We ran GGA-PBEsol on tetragonal Sc<sub>6</sub>YN<sub>7</sub> (I4/mmm, No. 139) and found that its lowest zone-centre optic mode frequency (negative when imaginary) is 108.5 cm-1.